Calculated properties

## sapphire (alumina), Mg-Y pair (Mg_Al–Y_Al), charge +1, spin 1, about C1 symmetry, nucleus: O with 4 Al at 1.88 to 2.05 Å, 2.44 Å from the atom with the most spin
PBEsol on HSE06 geometries results
¹⁷O hyperfine coupling (Axx + Ayy + Azz)/3: -6.66 MHz
uniaxial hyperfine constant b of the oxygen-17 nucleus (A∥ = a + 2b): -15.4 MHz
¹⁷O quadrupole coupling constant: -1.47 MHz
site spin magnetisation (Voronoi-cell integration): 0.190 electrons

## monoclinic hafnium oxide, Nb-vacancy pair (Nb_Hf–V_O), charge -3, spin 1, on the O site with 3 Hf at a mean 2.08 Å, about C1 symmetry, nucleus: O with 2 Hf at 1.98 to 2.05 Å and 1 Nb at 2.17 Å, 2.17 Å from the atom with the most spin
DD-PBE0 on HSE06 geometries results
remark: the ground state is unsure
¹⁷O hyperfine coupling (Axx + Ayy + Azz)/3: 2.89 MHz
uniaxial hyperfine constant b of the oxygen-17 nucleus (A∥ = a + 2b): 0.95 MHz
¹⁷O quadrupole coupling constant: -1.33 MHz
site spin magnetisation (Voronoi-cell integration): 0.055 electrons

## HZO in Pc, Pt substituting for Hf (Pt_Hf), polar orthorhombic phase, Hf and Zr in alternate (001) planes, charge -1, spin 1/2, about C1 symmetry, nucleus: O with 1 Hf at 2.03 Å and 2 Zr at 2.03 to 2.13 Å, 2.81 Å from the atom with the most spin
HSE06 results
¹⁷O hyperfine coupling (Axx + Ayy + Azz)/3: -14.9 MHz
uniaxial hyperfine constant b of the oxygen-17 nucleus (A∥ = a + 2b): -2.80 MHz
¹⁷O quadrupole coupling constant: 0.85 MHz
quadrupole asymmetry parameter: 0.76
site spin magnetisation (Voronoi-cell integration): 0.022 electrons
site-projected net spin of s character (PAW sphere): 0.002 electrons

## rutile (titanium dioxide), W substituting for Ti (W_Ti), charge 0, spin 1, about Cs symmetry, nucleus: O with 3 Ti at 1.88 to 2.03 Å, 2.03 Å from the atom with the most spin
HSE06 results
¹⁷O hyperfine coupling (Axx + Ayy + Azz)/3: 2.99 MHz
uniaxial hyperfine constant b of the oxygen-17 nucleus (A∥ = a + 2b): -1.42 MHz
¹⁷O quadrupole coupling constant: 1.33 MHz
quadrupole asymmetry parameter: 0.82
site spin magnetisation (Voronoi-cell integration): 0.015 electrons
site-projected net spin of s character (PAW sphere): -0.001 electrons